Relaxed structures from a DFT study of interstitial B at the Si core of the Frank partial of vacancy type in SiC (P63mc)

They can include metastable forms and reference structures, such as a clean host or a free molecule. Learned potentials proposed many of the starting structures, and made any amorphous part.

The defect in the perfect supercell (BC384Si384, net moment 1 μB), relaxed in r2SCAN:
769
Lattice="15.992 -20.1532 0 15.992 20.1532 0 0 0 12.3107" pbc="T T T"
C 15.982 -18.273 0.014
Si 17.769 -17.637 0.009
C 17.766 -15.743 0.006
Si 15.993 -15.111 0.005
C 10.661 -13.228 0.001
C 15.992 -13.225 0.003
C 21.322 -13.229 0.002
Si 14.215 -12.593 0.002
Si 19.546 -12.597 0.002
C 8.885 -10.702 -0.001
C 14.215 -10.7 0
C 19.545 -10.702 0
Si 10.661 -10.077 0
Si 15.992 -10.076 0
Si 21.322 -10.08 -0.001
C 10.661 -8.189 0
C 15.991 -8.189 0
Si 7.108 -7.558 0
Si 12.438 -7.557 0
Si 17.768 -7.558 -0.001
C 7.108 -5.664 0.002
C 12.438 -5.663 0.001
C 17.767 -5.663 -0.001
Si 5.332 -5.04 0.002
Si 10.662 -5.039 0.001
Si 15.991 -5.039 -0.001
C 5.332 -3.151 0.004
C 10.662 -3.151 0.001
Si 3.558 -2.521 0.005
Si 8.886 -2.52 0.002
Si 14.215 -2.519 -0.001
C 30.137 -0.664 0.014
C 3.553 -0.627 0.007
C 8.886 -0.625 0.002
C 14.216 -0.625 -0.001
Si 5.333 -0.001 0.004
Si 10.663 -0.001 0.001
Si 31.977 -0.005 0.044
C 5.331 1.886 0.004
C 10.662 1.887 0.001
Si 7.109 2.518 0.003
Si 12.439 2.518 -0.001
C 7.107 4.412 0.002
C 12.438 4.413 0
C 23.099 4.412 0
C 28.43 4.413 0.007
Si 5.33 5.036 0.003
Si 10.662 5.036 0
Si 15.992 5.037 -0.001
Si 21.322 5.037 -0.001
Si 26.651 5.038 0.003
C 10.662 6.925 -0.001
Si 8.884 7.555 0
Si 24.876 7.557 0
C 15.991 11.967 0
C 21.323 11.963 0
Si 17.771 12.59 0
C 17.773 14.485 0.002
C 16.016 16.988 0
B 28.887 -1.532 0.789
C 15.106 -15.729 1.548
Si 13.326 -15.109 1.545
Si 18.658 -15.115 1.544
C 13.327 -13.224 1.541
C 18.657 -13.227 1.541
Si 11.549 -12.594 1.54
Si 16.881 -12.594 1.542
C 11.55 -10.701 1.538
C 16.88 -10.701 1.539
C 22.21 -10.703 1.538
Si 7.997 -10.078 1.538
Si 13.327 -10.076 1.539
Si 18.657 -10.077 1.539
C 7.996 -8.189 1.539
C 13.326 -8.188 1.539
C 18.656 -8.189 1.538
C 23.984 -8.193 1.536
Si 9.773 -7.558 1.539
Si 15.103 -7.557 1.539
Si 20.432 -7.559 1.537
Si 25.759 -7.567 1.536
C 9.773 -5.663 1.54
C 15.103 -5.663 1.539
C 20.432 -5.664 1.537
C 25.757 -5.674 1.539
Si 7.997 -5.04 1.54
Si 13.326 -5.039 1.539
Si 18.655 -5.04 1.537
Si 23.979 -5.045 1.536
C 2.668 -3.152 1.544
C 7.998 -3.151 1.541
C 13.327 -3.151 1.538
C 18.655 -3.151 1.536
C 23.976 -3.154 1.538
Si 27.409 -2.611 1.504
Si 6.222 -2.52 1.542
Si 11.55 -2.52 1.539
Si 16.879 -2.52 1.537
Si 22.201 -2.521 1.537
C 27.592 -0.659 1.477
C 6.221 -0.626 1.542
C 11.551 -0.625 1.539
C 16.881 -0.625 1.536
C 22.216 -0.626 1.534
Si 2.675 -0.001 1.549
Si 7.999 -0.001 1.541
Si 13.328 -0.001 1.538
Si 18.657 -0.001 1.535
Si 23.995 -0.002 1.528
C 2.667 1.886 1.547
C 7.997 1.887 1.541
C 13.327 1.887 1.538
C 18.657 1.888 1.536
C 23.99 1.885 1.534
Si 4.446 2.518 1.544
Si 9.774 2.518 1.54
Si 15.104 2.518 1.537
Si 20.434 2.518 1.535
Si 25.764 2.515 1.537
C 4.442 4.412 1.543
C 9.773 4.413 1.54
C 15.103 4.413 1.538
C 20.434 4.413 1.538
C 25.765 4.41 1.542
Si 7.996 5.036 1.54
Si 13.327 5.037 1.538
Si 18.657 5.037 1.537
Si 23.987 5.036 1.539
C 7.996 6.925 1.539
C 13.327 6.926 1.537
C 18.657 6.926 1.537
C 23.988 6.925 1.538
Si 6.219 7.555 1.54
Si 11.55 7.556 1.537
Si 16.881 7.557 1.537
Si 22.211 7.556 1.538
C 11.55 9.452 1.535
C 16.881 9.453 1.536
C 22.212 9.451 1.537
Si 7.995 10.072 1.537
Si 13.326 10.075 1.534
Si 18.659 10.074 1.537
C 13.325 11.969 1.533
C 18.658 11.964 1.539
Si 15.098 12.603 1.536
Si 20.436 12.594 1.539
C 15.091 14.517 1.536
C 20.435 14.489 1.541
Si 13.312 15.136 1.517
Si 18.66 15.112 1.542
Si 15.129 -17.611 1.555
C 29.333 -3.033 1.562
C 0.891 -0.628 1.563
C 29.325 1.933 1.556
Si 16.89 17.632 1.554
Si 29.415 0.114 1.686
C 16.004 -18.254 3.092
Si 17.78 -17.626 3.088
C 17.772 -15.735 3.085
Si 15.996 -15.108 3.088
C 10.66 -13.225 3.078
C 15.993 -13.223 3.082
C 21.323 -13.228 3.079
Si 14.216 -12.592 3.081
Si 19.546 -12.596 3.08
C 8.884 -10.701 3.077
C 14.215 -10.7 3.078
C 19.545 -10.702 3.077
Si 10.661 -10.077 3.077
Si 15.992 -10.076 3.078
Si 21.322 -10.079 3.077
C 10.661 -8.189 3.078
C 15.991 -8.188 3.078
C 21.321 -8.191 3.076
Si 7.108 -7.558 3.078
Si 12.438 -7.557 3.078
Si 17.768 -7.558 3.077
Si 23.096 -7.562 3.076
C 7.108 -5.664 3.079
C 12.438 -5.663 3.078
C 17.767 -5.664 3.077
C 23.095 -5.666 3.076
Si 26.64 -5.058 3.081
Si 5.333 -5.04 3.08
Si 10.662 -5.039 3.079
Si 15.991 -5.039 3.077
Si 21.318 -5.041 3.076
C 5.334 -3.151 3.081
C 10.662 -3.151 3.078
C 15.991 -3.151 3.076
C 21.318 -3.152 3.075
C 26.638 -3.166 3.093
Si 3.56 -2.52 3.084
Si 8.887 -2.52 3.079
Si 14.215 -2.519 3.077
Si 19.542 -2.52 3.075
Si 24.86 -2.524 3.077
C 3.559 -0.625 3.086
C 8.886 -0.625 3.079
C 14.216 -0.625 3.076
C 19.547 -0.625 3.074
C 24.91 -0.63 3.058
Si 0.04 0.018 3.118
Si 5.337 0 3.082
Si 10.663 -0.001 3.078
Si 15.992 -0.001 3.075
Si 21.324 -0.001 3.072
Si 26.691 -0.005 3.085
C 5.333 1.888 3.083
C 10.662 1.887 3.078
C 15.992 1.888 3.075
C 21.324 1.887 3.073
C 26.666 1.881 3.071
Si 7.11 2.519 3.08
Si 12.439 2.518 3.077
Si 17.769 2.518 3.075
Si 23.099 2.518 3.073
Si 28.425 2.546 3.106
C 7.108 4.413 3.08
C 12.438 4.413 3.077
C 17.768 4.413 3.076
C 23.099 4.412 3.077
C 28.429 4.426 3.088
Si 5.332 5.037 3.081
Si 10.662 5.037 3.078
Si 15.992 5.037 3.076
Si 21.322 5.036 3.076
Si 26.65 5.043 3.081
C 10.662 6.926 3.077
C 15.992 6.927 3.076
C 21.323 6.925 3.076
Si 8.885 7.556 3.077
Si 14.215 7.557 3.075
Si 19.546 7.556 3.076
Si 24.875 7.558 3.077
C 8.885 9.451 3.075
C 14.215 9.454 3.073
C 19.547 9.451 3.075
Si 10.662 10.075 3.075
Si 15.991 10.078 3.073
Si 21.324 10.075 3.076
C 10.663 11.966 3.074
C 15.989 11.972 3.072
C 21.323 11.963 3.077
Si 12.439 12.603 3.069
Si 17.769 12.596 3.076
C 12.438 14.514 3.064
C 17.767 14.492 3.079
Si 15.992 15.12 3.083
C 16.009 17.009 3.094
Si 14.249 17.651 3.132
C 30.257 -0.603 3.155
Si 15.111 -17.627 4.631
C 15.104 -15.735 4.625
Si 13.328 -15.107 4.627
Si 18.661 -15.113 4.623
C 13.327 -13.222 4.62
C 18.658 -13.226 4.62
Si 11.549 -12.594 4.618
Si 16.882 -12.593 4.621
C 11.55 -10.7 4.616
C 16.881 -10.7 4.617
C 22.211 -10.703 4.615
Si 7.996 -10.078 4.616
Si 13.327 -10.076 4.617
Si 18.657 -10.077 4.617
C 7.996 -8.189 4.617
C 13.326 -8.188 4.617
C 18.656 -8.189 4.616
C 23.986 -8.192 4.614
Si 9.773 -7.558 4.617
Si 15.103 -7.558 4.616
Si 20.432 -7.559 4.615
Si 25.762 -7.564 4.616
C 9.773 -5.663 4.618
C 15.102 -5.663 4.616
C 20.431 -5.665 4.615
C 25.76 -5.67 4.618
Si 7.997 -5.04 4.618
Si 13.326 -5.039 4.617
Si 18.655 -5.04 4.615
Si 23.982 -5.044 4.615
C 2.676 -3.152 4.625
C 7.999 -3.151 4.619
C 13.326 -3.151 4.616
C 18.655 -3.151 4.614
C 23.984 -3.153 4.615
C 29.324 -3.146 4.63
Si 6.224 -2.52 4.62
Si 11.55 -2.52 4.617
Si 16.879 -2.52 4.615
Si 22.207 -2.521 4.613
Si 27.549 -2.522 4.625
C 0.913 -0.622 4.643
C 6.223 -0.625 4.621
C 11.55 -0.625 4.617
C 16.881 -0.625 4.614
C 22.221 -0.626 4.606
C 27.564 -0.628 4.618
Si 2.684 0.002 4.631
Si 7.999 -0.001 4.619
Si 13.327 -0.001 4.615
Si 18.658 -0.001 4.612
Si 24.001 -0.002 4.605
C 2.673 1.89 4.626
C 7.998 1.887 4.619
C 13.327 1.888 4.615
C 18.657 1.888 4.613
C 23.992 1.885 4.609
C 29.322 1.899 4.631
Si 4.449 2.52 4.623
Si 9.774 2.518 4.617
Si 15.104 2.519 4.615
Si 20.434 2.518 4.612
Si 25.767 2.516 4.615
C 4.444 4.414 4.621
C 9.773 4.413 4.617
C 15.103 4.414 4.615
C 20.434 4.413 4.615
C 25.765 4.411 4.617
Si 7.997 5.037 4.618
Si 13.326 5.037 4.615
Si 18.657 5.037 4.615
Si 23.987 5.036 4.616
C 7.996 6.925 4.617
C 13.327 6.926 4.614
C 18.657 6.926 4.615
C 23.988 6.925 4.616
Si 6.219 7.556 4.618
Si 11.55 7.556 4.615
Si 16.88 7.558 4.614
Si 22.211 7.556 4.615
C 11.551 9.452 4.613
C 16.881 9.454 4.612
C 22.212 9.451 4.615
Si 7.995 10.073 4.614
Si 13.327 10.077 4.611
Si 18.658 10.075 4.614
C 13.326 11.97 4.609
C 18.657 11.965 4.615
Si 15.104 12.597 4.614
Si 20.436 12.594 4.616
C 15.103 14.493 4.617
C 20.435 14.489 4.618
Si 13.329 15.118 4.615
Si 18.66 15.113 4.62
Si 16.9 17.638 4.631
Si 29.335 0.017 4.662
C 19.548 -0.625 6.149
C 24.881 -0.627 6.145
Si 21.325 -0.001 6.147
C 21.323 1.887 6.149
C 14.215 9.452 6.149
Si 12.436 12.593 6.149
C 12.436 14.488 6.147
C 15.997 -18.263 6.167
Si 17.774 -17.631 6.165
C 17.77 -15.738 6.162
Si 15.994 -15.113 6.164
C 10.661 -13.226 6.156
C 15.992 -13.225 6.16
C 21.323 -13.228 6.157
Si 14.216 -12.592 6.159
Si 19.547 -12.596 6.158
C 8.885 -10.702 6.154
C 14.215 -10.7 6.156
C 19.545 -10.702 6.156
Si 10.661 -10.077 6.155
Si 15.992 -10.076 6.156
Si 21.322 -10.079 6.154
C 10.661 -8.189 6.156
C 15.991 -8.188 6.155
C 21.321 -8.191 6.153
Si 7.108 -7.559 6.155
Si 12.438 -7.557 6.156
Si 17.767 -7.558 6.154
Si 23.097 -7.56 6.153
C 7.109 -5.664 6.157
C 12.438 -5.663 6.156
C 17.767 -5.664 6.154
C 23.096 -5.666 6.153
Si 5.333 -5.04 6.157
Si 10.662 -5.039 6.156
Si 15.99 -5.039 6.155
Si 21.319 -5.041 6.153
Si 26.65 -5.042 6.155
C 5.337 -3.152 6.16
C 10.662 -3.151 6.156
C 15.99 -3.151 6.154
C 21.321 -3.152 6.152
C 26.654 -3.152 6.155
Si 3.565 -2.52 6.162
Si 8.887 -2.52 6.157
Si 14.214 -2.519 6.154
Si 19.544 -2.52 6.152
Si 24.875 -2.523 6.153
C 3.564 -0.625 6.168
C 8.886 -0.625 6.158
C 14.216 -0.625 6.154
C 30.219 -0.624 6.177
Si 0.011 0.004 6.173
Si 5.338 0 6.163
Si 10.663 -0.001 6.156
Si 15.992 -0.001 6.152
Si 26.654 0 6.154
C 5.335 1.888 6.161
C 10.662 1.887 6.156
C 15.992 1.888 6.153
C 26.655 1.887 6.153
Si 7.111 2.519 6.159
Si 12.439 2.518 6.155
Si 17.769 2.518 6.152
Si 23.099 2.518 6.15
Si 28.428 2.527 6.166
C 7.108 4.413 6.158
C 12.438 4.413 6.155
C 17.768 4.413 6.154
C 23.099 4.412 6.154
C 28.429 4.418 6.163
Si 5.332 5.037 6.16
Si 10.662 5.036 6.155
Si 15.992 5.037 6.154
Si 21.322 5.037 6.154
Si 26.651 5.039 6.158
C 10.661 6.925 6.154
C 15.992 6.926 6.153
C 21.323 6.925 6.154
Si 8.884 7.555 6.155
Si 14.215 7.556 6.152
Si 19.546 7.556 6.153
Si 24.876 7.557 6.155
C 8.884 9.45 6.153
C 19.546 9.451 6.153
Si 10.661 10.073 6.153
Si 15.992 10.075 6.151
Si 21.323 10.075 6.154
C 10.661 11.962 6.152
C 15.992 11.965 6.152
C 21.323 11.963 6.155
Si 17.769 12.594 6.154
C 17.769 14.49 6.157
Si 15.994 15.114 6.157
C 15.997 17.005 6.16
Si 14.219 17.636 6.165
Si 15.105 -17.632 7.704
C 15.103 -15.739 7.702
Si 13.327 -15.112 7.701
Si 18.658 -15.115 7.7
C 13.327 -13.225 7.697
C 18.657 -13.227 7.697
Si 11.549 -12.595 7.695
Si 16.881 -12.595 7.698
C 11.55 -10.701 7.694
C 16.88 -10.701 7.695
C 22.211 -10.703 7.693
Si 7.996 -10.078 7.693
Si 13.326 -10.076 7.695
Si 18.657 -10.078 7.694
C 7.996 -8.189 7.694
C 13.326 -8.188 7.695
C 18.656 -8.19 7.693
C 23.987 -8.191 7.691
Si 9.773 -7.558 7.695
Si 15.103 -7.557 7.694
Si 20.432 -7.559 7.692
Si 25.763 -7.561 7.691
C 9.773 -5.664 7.695
C 15.102 -5.663 7.694
C 20.43 -5.665 7.691
C 25.763 -5.664 7.692
Si 7.997 -5.04 7.696
Si 13.326 -5.039 7.695
Si 18.654 -5.04 7.692
Si 23.985 -5.041 7.691
C 2.672 -3.152 7.698
C 7.999 -3.151 7.697
C 13.327 -3.151 7.694
C 18.654 -3.151 7.69
C 23.988 -3.153 7.691
C 29.317 -3.157 7.683
Si 6.224 -2.52 7.698
Si 11.55 -2.52 7.695
Si 16.878 -2.52 7.691
Si 22.21 -2.521 7.69
Si 27.539 -2.522 7.703
C 0.895 -0.625 7.711
C 6.222 -0.626 7.701
C 11.551 -0.625 7.695
C 16.881 -0.625 7.69
C 22.21 -0.626 7.686
C 27.544 -0.626 7.686
Si 2.672 0 7.704
Si 7.999 -0.001 7.698
Si 13.328 -0.001 7.693
Si 18.657 -0.001 7.689
Si 23.986 -0.002 7.684
Si 29.318 0.001 7.699
C 2.668 1.888 7.702
C 7.998 1.887 7.697
C 13.328 1.888 7.693
C 18.657 1.888 7.69
C 23.987 1.887 7.688
C 29.319 1.889 7.702
Si 4.446 2.518 7.7
Si 9.774 2.518 7.695
Si 15.104 2.518 7.692
Si 20.434 2.518 7.689
Si 25.762 2.519 7.691
C 4.442 4.413 7.699
C 9.773 4.413 7.695
C 15.104 4.413 7.693
C 20.434 4.413 7.692
C 25.763 4.414 7.695
Si 7.996 5.036 7.696
Si 13.327 5.036 7.693
Si 18.657 5.037 7.692
Si 23.986 5.037 7.693
C 7.996 6.924 7.694
C 13.327 6.925 7.692
C 18.657 6.925 7.692
C 23.988 6.926 7.693
Si 6.219 7.556 7.695
Si 11.55 7.554 7.692
Si 16.881 7.556 7.692
Si 22.21 7.557 7.693
C 11.55 9.448 7.69
C 16.881 9.451 7.69
C 22.212 9.451 7.692
Si 7.996 10.073 7.692
Si 13.327 10.071 7.689
Si 18.658 10.074 7.692
C 13.327 11.96 7.687
C 18.658 11.963 7.692
Si 15.103 12.592 7.691
Si 20.436 12.594 7.694
C 15.102 14.488 7.693
C 20.436 14.489 7.696
Si 13.324 15.107 7.686
Si 18.661 15.112 7.695
Si 16.892 17.634 7.697
C 15.992 -18.268 9.243
Si 17.769 -17.635 9.24
C 17.768 -15.741 9.239
Si 15.992 -15.116 9.24
C 10.661 -13.227 9.234
C 15.992 -13.228 9.237
C 21.322 -13.229 9.235
Si 14.215 -12.594 9.236
Si 19.546 -12.597 9.236
C 8.885 -10.702 9.232
C 14.215 -10.701 9.233
C 19.545 -10.703 9.233
Si 10.661 -10.077 9.233
Si 15.992 -10.077 9.234
Si 21.322 -10.079 9.232
C 10.661 -8.189 9.233
C 15.991 -8.189 9.233
C 21.32 -8.191 9.231
Si 7.108 -7.559 9.233
Si 12.438 -7.557 9.233
Si 17.767 -7.558 9.232
Si 23.095 -7.562 9.229
C 7.108 -5.664 9.235
C 12.438 -5.663 9.234
C 17.767 -5.663 9.232
C 23.093 -5.667 9.227
Si 5.333 -5.04 9.235
Si 10.662 -5.039 9.234
Si 15.991 -5.039 9.232
Si 21.317 -5.041 9.228
Si 26.65 -5.035 9.23
C 5.334 -3.151 9.236
C 10.662 -3.151 9.234
C 15.991 -3.151 9.231
C 21.315 -3.152 9.225
Si 3.559 -2.52 9.237
Si 8.887 -2.52 9.235
Si 14.215 -2.519 9.232
Si 19.541 -2.52 9.227
Si 24.882 -2.523 9.23
C 3.55 -0.626 9.246
C 8.887 -0.625 9.236
C 14.216 -0.625 9.232
C 19.544 -0.625 9.227
C 24.87 -0.627 9.221
C 30.206 -0.635 9.228
Si 5.331 -0.001 9.24
Si 10.663 -0.001 9.234
Si 15.993 -0.001 9.23
Si 21.319 -0.001 9.225
Si 26.641 0.001 9.212
Si 31.98 -0.001 9.245
C 5.331 1.887 9.239
C 10.663 1.887 9.234
C 15.992 1.888 9.231
C 21.322 1.887 9.228
C 26.65 1.89 9.228
Si 7.109 2.518 9.236
Si 12.44 2.518 9.233
Si 17.769 2.518 9.23
Si 23.097 2.519 9.227
Si 28.424 2.524 9.236
C 7.107 4.412 9.236
C 12.438 4.413 9.233
C 17.769 4.413 9.232
C 23.099 4.413 9.232
C 28.429 4.415 9.239
Si 5.331 5.036 9.237
Si 10.662 5.036 9.233
Si 15.992 5.037 9.232
Si 21.322 5.037 9.231
Si 26.651 5.039 9.235
C 10.661 6.924 9.232
C 15.992 6.926 9.231
C 21.322 6.925 9.232
Si 8.884 7.554 9.233
Si 14.215 7.555 9.231
Si 19.546 7.556 9.231
Si 24.876 7.557 9.232
C 8.883 9.448 9.231
C 14.215 9.45 9.229
C 19.546 9.451 9.23
Si 10.66 10.068 9.228
Si 15.992 10.072 9.229
Si 21.323 10.075 9.231
C 10.658 11.954 9.227
C 15.993 11.961 9.229
C 21.323 11.963 9.233
Si 12.432 12.583 9.223
Si 17.77 12.592 9.231
C 12.429 14.472 9.216
C 17.771 14.488 9.234
Si 15.995 15.108 9.23
C 16.001 17 9.231
Si 14.224 17.621 9.201
C 26.663 -3.146 9.252
C 29.33 -3.203 10.707
C 27.531 -0.616 10.747
Si 29.3 0.006 10.741
Si 13.325 15.079 10.74
Si 15.104 -17.639 10.778
C 15.102 -15.743 10.781
Si 13.326 -15.114 10.777
Si 18.657 -15.117 10.777
C 13.327 -13.227 10.775
C 18.657 -13.229 10.775
Si 11.549 -12.596 10.773
Si 16.881 -12.595 10.774
C 11.55 -10.702 10.772
C 16.88 -10.701 10.772
C 22.21 -10.704 10.771
Si 7.996 -10.078 10.771
Si 13.327 -10.077 10.772
Si 18.657 -10.078 10.772
C 7.996 -8.189 10.772
C 13.326 -8.189 10.772
C 18.656 -8.189 10.771
C 23.983 -8.195 10.768
Si 9.773 -7.558 10.772
Si 15.103 -7.558 10.772
Si 20.432 -7.559 10.77
Si 25.759 -7.57 10.762
C 9.773 -5.663 10.773
C 15.102 -5.663 10.772
C 20.431 -5.664 10.769
C 25.752 -5.68 10.756
Si 7.997 -5.04 10.774
Si 13.326 -5.039 10.772
Si 18.655 -5.04 10.77
Si 23.978 -5.046 10.763
C 2.671 -3.153 10.775
C 7.997 -3.151 10.774
C 13.327 -3.151 10.772
C 18.655 -3.151 10.768
C 23.969 -3.157 10.756
Si 6.222 -2.52 10.775
Si 11.551 -2.52 10.773
Si 16.879 -2.519 10.77
Si 22.199 -2.521 10.761
Si 27.575 -2.507 10.83
C 0.865 -0.63 10.799
C 6.22 -0.626 10.777
C 11.551 -0.625 10.772
C 16.881 -0.625 10.769
C 22.205 -0.626 10.763
Si 2.659 -0.002 10.786
Si 7.998 -0.002 10.774
Si 13.328 -0.001 10.771
Si 18.657 -0.001 10.768
Si 23.978 -0.002 10.756
C 2.662 1.885 10.78
C 7.997 1.887 10.774
C 13.328 1.887 10.771
C 18.657 1.887 10.769
C 23.986 1.887 10.767
C 29.318 1.886 10.777
Si 4.443 2.517 10.777
Si 9.774 2.518 10.773
Si 15.104 2.518 10.77
Si 20.434 2.517 10.768
Si 25.762 2.521 10.766
C 4.441 4.411 10.776
C 9.773 4.413 10.773
C 15.104 4.413 10.771
C 20.434 4.412 10.771
C 25.764 4.413 10.774
Si 7.996 5.035 10.774
Si 13.327 5.036 10.771
Si 18.657 5.036 10.77
Si 23.986 5.037 10.772
C 7.996 6.924 10.772
C 13.327 6.925 10.77
C 18.657 6.926 10.77
C 23.988 6.926 10.771
Si 6.219 7.555 10.773
Si 11.55 7.554 10.771
Si 16.88 7.557 10.77
Si 22.211 7.557 10.77
C 11.55 9.449 10.768
C 16.881 9.452 10.77
C 22.211 9.451 10.77
Si 7.994 10.071 10.769
Si 13.326 10.072 10.768
Si 18.658 10.073 10.77
C 13.325 11.963 10.766
C 18.658 11.962 10.771
Si 15.106 12.586 10.767
Si 20.436 12.593 10.772
C 15.107 14.479 10.769
C 20.436 14.488 10.774
Si 18.661 15.11 10.773
Si 16.894 17.631 10.765
Si 14.253 17.538 12.181
C 21.32 -8.191 12.308
Si 23.096 -7.562 12.307
C 23.095 -5.667 12.307
Si 26.623 -5.073 12.293
Si 21.318 -5.041 12.308
C 15.991 -3.151 12.309
C 21.318 -3.151 12.306
C 26.587 -3.2 12.285
Si 19.542 -2.52 12.307
Si 24.836 -2.532 12.294
C 19.546 -0.625 12.307
C 24.865 -0.635 12.292
Si 15.993 -0.001 12.308
Si 21.322 -0.001 12.305
Si 26.631 0.006 12.27
C 15.992 1.888 12.309
C 21.323 1.887 12.307
C 26.652 1.886 12.309
Si 17.769 2.518 12.308
Si 23.098 2.518 12.307
Si 28.422 2.524 12.305
C 17.769 4.413 12.309
C 15.992 6.926 12.309
C 21.323 6.925 12.309
Si 14.215 7.556 12.309
Si 19.546 7.556 12.309
C 8.884 9.45 12.308
C 14.215 9.452 12.307
C 19.546 9.451 12.309
Si 10.661 10.073 12.307
Si 15.992 10.075 12.309
Si 21.323 10.075 12.309
C 10.659 11.963 12.306
Si 12.435 12.593 12.305
C 12.428 14.498 12.296
Si 16.002 15.096 12.306
